Computed values

We ran GGA-PBEsol on ZrTiVN [P-6m2] (-3% biaxial strain in the (0001) plane, other dimensions held) and found that its average nearest-neighbor distance ⟨d$_{NN}$⟩ is 2.281 Å, its shortest bond length from Zr to its first coordination sphere is 2.213 Å and its longest center-to-vertex distance in the Zr coordination polyhedron is 2.213 Å. When the zinc hafnium tin oxide Zn$_{2}$HfSnO$_{6}$ [P2$_{1}$/c] (+3% biaxial strain in the (010) plane, other dimensions held) is calculated with GGA-PBEsol, the average nearest-neighbor distance ⟨d$_{NN}$⟩ is 2.050 Å, the shortest bond length from Sn to its first coordination sphere is 2.061 Å and the longest center-to-vertex distance in the Sn coordination polyhedron is 2.183 Å. When ordered Na$_{0.5}$Li$_{0.5}$Cl$_{0.5}$Br$_{0.5}$ [R3m] (-2.25% uniaxial strain along [0001], other dimensions held) is calculated with GGA-PBE, the average nearest-neighbor distance ⟨d$_{NN}$⟩ is 2.724 Å, the shortest bond length from Na to its first coordination sphere is 2.795 Å and the longest center-to-vertex distance in the Na coordination polyhedron is 2.930 Å. We ran GGA-PBEsol on Al$_{4}$Ga$_{2}$As$_{3}$Sb$_{3}$ [Cm] (+1.5% biaxial strain in the (100) plane, other dimensions held) and found that its average nearest-neighbor distance ⟨d$_{NN}$⟩ is 2.530 Å, its shortest bond length from Sb to its first coordination sphere is 2.629 Å and its longest center-to-vertex distance in the Sb coordination polyhedron is 2.701 Å. When the strontium niobium carbide SrNb$_{2}$C$_{2}$ [P2/m] (-3% biaxial strain in the (001) plane, other dimensions held) is calculated with r²SCAN, the average nearest-neighbor distance ⟨d$_{NN}$⟩ is 2.201 Å, the shortest bond length from Sr to its first coordination sphere is 2.889 Å and the longest center-to-vertex distance in the Sr coordination polyhedron is 3.714 Å. When Pb$_{6}$Si$_{5}$C [P3m1] (on the lattice of Sn6Si5C) is calculated with GGA-PBEsol, the average nearest-neighbor distance ⟨d$_{NN}$⟩ is 2.458 Å and the average distance from the Pb site to its first coordination shell is 2.683 Å. When MnFe$_{2}$Pt$_{2}$Co$_{7}$ intermetallic [Pmm2] (+4.5% shear strain between [100] and [010]) is calculated with GGA-PBE, the average nearest-neighbor distance ⟨d$_{NN}$⟩ is 2.498 Å, the shortest bond length from Pt to its first coordination sphere is 2.547 Å and the longest center-to-vertex distance in the Pt coordination polyhedron is 2.775 Å. We ran r²SCAN on Sr$_{3}$Si$_{2}$P$_{4}$ [C2/c] (on the lattice of Sr3Si2As4) and found that its average nearest-neighbor distance ⟨d$_{NN}$⟩ is 2.561 Å and its average distance from the P site to its first coordination shell is 2.299 Å. We ran GGA-PBE on Ga2Al2BP5 [R3m] (-4.5% uniaxial strain along [11-20], other dimensions held) and found that its average nearest-neighbor distance ⟨d$_{NN}$⟩ is 2.219 Å, its shortest bond length from P to its first coordination sphere is 1.967 Å and its longest center-to-vertex distance in the P coordination polyhedron is 2.354 Å. When Y3Sc4N7 [Cm] (-3% biaxial strain in the (001) plane, other dimensions held) is calculated with r²SCAN, the average nearest-neighbor distance ⟨d$_{NN}$⟩ is 2.227 Å, the shortest bond length from Y to its first coordination sphere is 2.243 Å and the longest center-to-vertex distance in the Y coordination polyhedron is 2.381 Å. When Ga3PAs2 [Imm2] (+1.12% shear strain between [010] and [100]) is calculated with GGA-PBEsol, the average nearest-neighbor distance ⟨d$_{NN}$⟩ is 2.388 Å, the shortest bond length from As to its first coordination sphere is 2.439 Å and the longest center-to-vertex distance in the As coordination polyhedron is 2.450 Å. When Pb3GeSn2 [Imm2] (+1.5% shear strain between [100] and [010]) is calculated with GGA-PBE, the average nearest-neighbor distance ⟨d$_{NN}$⟩ is 2.870 Å, the shortest bond length from Ge to its first coordination sphere is 2.768 Å and the longest center-to-vertex distance in the Ge coordination polyhedron is 2.837 Å. We ran rev-vdW-DF2 on ScB$_{3}$N$_{4}$ [P$\bar{6}$m2] (on the lattice of AlB3N4) and found that its average nearest-neighbor distance ⟨d$_{NN}$⟩ is 1.565 Å and its average nearest-neighbor distance at the 3-coordinate Sc site is 1.565 Å. When Si$_{2}$As$_{2}$O [Cmc2$_{1}$] (-2.25% biaxial strain in the (100) plane, other dimensions held) is calculated with GGA-PBEsol, the average nearest-neighbor distance ⟨d$_{NN}$⟩ is 1.942 Å, the shortest bond length from O to its first coordination sphere is 1.674 Å and the longest center-to-vertex distance in the O coordination polyhedron is 1.674 Å. When ScGaAl2N4 [Pm] (+1.8% shear strain between [001] and [010]) is calculated with GGA-PBE, the average nearest-neighbor distance ⟨d$_{NN}$⟩ is 1.929 Å, the shortest bond length from Ga to its first coordination sphere is 1.929 Å and the longest center-to-vertex distance in the Ga coordination polyhedron is 1.998 Å. We ran r²SCAN on Ag$_{3}$Au$_{2}$InSn$_{2}$ intermetallic [Pm] (-2.4% uniaxial strain along [001], other dimensions held) and found that its average nearest-neighbor distance ⟨d$_{NN}$⟩ is 2.820 Å, its shortest bond length from Ag to its first coordination sphere is 2.811 Å and its longest center-to-vertex distance in the Ag coordination polyhedron is 3.245 Å. When an atomically thin sheet of platinum zinc selenide Pt$_{3}$ZnSe$_{4}$ is calculated with GGA-PBE, the average nearest-neighbor distance ⟨d$_{NN}$⟩ is 2.472 Å, the distance between the outermost atomic planes is 1.520 Å, the lattice parameter along the a axis is 6.804 Å and the average nearest-neighbor distance at the 4-coordinate Zn site is 2.570 Å. When Zr2InB [P63/mmc] (+3% shear strain between [11-20] and [1-100]) is calculated with r²SCAN, the average nearest-neighbor distance ⟨d$_{NN}$⟩ is 2.581 Å, the shortest bond length from B to its first coordination sphere is 2.366 Å and the longest center-to-vertex distance in the B coordination polyhedron is 2.394 Å. When Zr$_{2}$Hf$_{2}$C$_{3}$N [R$\bar{3}$m] (+2.4% biaxial strain in the (0001) plane, other dimensions held) is calculated with GGA-PBEsol, the average nearest-neighbor distance ⟨d$_{NN}$⟩ is 2.325 Å, the shortest bond length from C to its first coordination sphere is 2.311 Å and the longest center-to-vertex distance in the C coordination polyhedron is 2.368 Å. When the chromium titanium hafnium nitride CrTiHfN$_{3}$ [I4mm] (+2.25% shear strain between [110] and [001]) is calculated with GGA-PBEsol, the average nearest-neighbor distance ⟨d$_{NN}$⟩ is 2.037 Å, the shortest bond length from N to its first coordination sphere is 1.957 Å and the longest center-to-vertex distance in the N coordination polyhedron is 2.295 Å. We ran r²SCAN on a sheet of GeIn2Te4 (+1.5% biaxial strain in its plane) and found that its average nearest-neighbor distance ⟨d$_{NN}$⟩ is 2.926 Å, its distance between the outermost atomic planes is 10.22 Å, its shortest bond length from In to its first coordination sphere is 2.883 Å and its longest center-to-vertex distance in the In coordination polyhedron is 3.208 Å. We ran GGA-PBEsol on spinel Cr$_{2}$HgS$_{4}$ (+1.5% uniaxial strain along [001], other dimensions held) and found that its average nearest-neighbor distance ⟨d$_{NN}$⟩ is 2.409 Å, its shortest bond length from Hg to its first coordination sphere is 2.513 Å and its longest center-to-vertex distance in the Hg coordination polyhedron is 2.513 Å. We ran GGA-PBE on SrAgBi intermetallic [P6$_{3}$/mmc] (+3.38% shear strain between [11-20] and [0001]) and found that its average nearest-neighbor distance ⟨d$_{NN}$⟩ is 3.087 Å, its shortest bond length from Ag to its first coordination sphere is 2.856 Å and its longest center-to-vertex distance in the Ag coordination polyhedron is 2.857 Å. When the scandium phosphide ScP [P6$_{3}$mc] (on the lattice of InP) is calculated with GGA-PBEsol, the average nearest-neighbor distance ⟨d$_{NN}$⟩ is 2.535 Å and the average nearest-neighbor distance at the 4-coordinate Sc site is 2.545 Å. When an atomically thin sheet of ordered HfSe$_{0.25}$S$_{1.75}$ is calculated with GGA-PBEsol, the average nearest-neighbor distance ⟨d$_{NN}$⟩ is 2.540 Å, the distance between the outermost atomic planes is 3.079 Å, the lattice parameter along the a axis is 7.227 Å and the average nearest-neighbor distance at the 6-coordinate Hf site is 2.549 Å. When a sheet of WSSe is calculated with r²SCAN, the average nearest-neighbor distance ⟨d$_{NN}$⟩ is 2.449 Å, the distance between the outermost atomic planes is 3.360 Å, the lattice parameter along the a axis is 3.249 Å, the b is 5.621 Å and the average nearest-neighbor distance at the 6-coordinate W site is 2.473 Å. When Ti3NbN4 [Cmmm] (on the lattice of Zr3NbN4) is calculated with GGA-PBEsol, the average nearest-neighbor distance ⟨d$_{NN}$⟩ is 2.242 Å and the average nearest-neighbor distance at the 6-coordinate Ti site is 2.246 Å. When the tantalum tungsten carbide TaWC$_{2}$ [P4/mmm] (+2.4% biaxial strain in the (001) plane, other dimensions held) is calculated with GGA-PBEsol, the average nearest-neighbor distance ⟨d$_{NN}$⟩ is 2.193 Å, the shortest bond length from W to its first coordination sphere is 2.193 Å and the longest center-to-vertex distance in the W coordination polyhedron is 2.252 Å. We ran GGA-PBEsol on W5Ge3 [P63/mcm] (+1% biaxial strain in the (10-10) plane, other dimensions held) and found that its average nearest-neighbor distance ⟨d$_{NN}$⟩ is 2.564 Å, its shortest bond length from W to its first coordination sphere is 2.548 Å and its longest center-to-vertex distance in the W coordination polyhedron is 3.251 Å. When a sheet of Mo2S3Se (-2.4% biaxial strain in its plane) is calculated with r²SCAN, the average nearest-neighbor distance ⟨d$_{NN}$⟩ is 2.408 Å, the distance between the outermost atomic planes is 3.312 Å, the shortest bond length from Se to its first coordination sphere is 2.513 Å and the longest center-to-vertex distance in the Se coordination polyhedron is 2.516 Å. When ordered Rb$_{0.5}$K$_{0.5}$Cl [P4/mmm] (-2.4% uniaxial strain along [001], other dimensions held) is calculated with GGA-PBE, the average nearest-neighbor distance ⟨d$_{NN}$⟩ is 3.357 Å, the shortest bond length from K to its first coordination sphere is 3.333 Å and the longest center-to-vertex distance in the K coordination polyhedron is 3.340 Å. We ran PBE+D3(BJ) on the indium sulfide InS [C2/m] (on the lattice of InSe) and found that its average nearest-neighbor distance ⟨d$_{NN}$⟩ is 2.585 Å and its average nearest-neighbor distance at the 3-coordinate S site is 2.615 Å.